Computed values

PbO2 (lead oxide) in No. 62 was studied in r2SCAN+rVV10, for the best-conducting or the mean polarisation, where its ħω at interband Im ε = 1 (best-conducting or mean polarization) equals 0.46 eV.

In6Se7 (indium selenide) in No. 11 was studied in r2SCAN+rVV10, for the best-conducting or the mean polarisation, where its ħω at interband Im ε = 1 (best-conducting or mean polarization) equals 0.57 eV.

Within r2SCAN+rVV10, for the best-conducting or the mean polarisation, RbSn2Sb2 (rubidium tin antimonide) in No. 166 is found to have a ħω at interband Im ε = 1 (best-conducting or mean polarization) of 0.41 eV.

inverse perovskite Sc3AlN was studied in r2SCAN, for the best-conducting or the mean polarisation, where its ħω at interband Im ε = 1 (best-conducting or mean polarization) equals 1.03 eV and its lowest plasmon energy (best-conducting or mean polarization) equals 0.70 eV.